1. Ge (Fd-3m), cleavage through a sheet of P on Ge sites in the (111) plane, 1.79 P per nm² or 1 per 4 primitive cells of the plane, neutral cell, cut between atomic planes 2.46 Å apart: r2SCAN+rVV10 on r2SCAN geometries (remark: not checked against measurements) change in unrelaxed cleavage energy per P atom with respect to the pristine crystal -1.28 eV, maximum traction under rigid separation (estimated at the r2SCAN peak-traction opening) 15.1 GPa, relative shift of the maximum traction from the pure-crystal value, estimated at the opening of maximum traction in r2SCAN -13.6 %